| Compound | Case | Theory | e²qQ/h of ²⁷Al [MHz] | Local spin population from Voronoi analysis [electrons] |
|---|---|---|---|---|
| w-aluminium nitride | Ir<sub>Al</sub> defect, charge -2, spin 1, about C3v symmetry, nucleus: Al with 4 N at 1.83 to 1.93 Å, 3.09 Å from the atom with the most spin, mean of 6 alike | PBEsol on HSE06 geometries | -6.62 | 0.016 |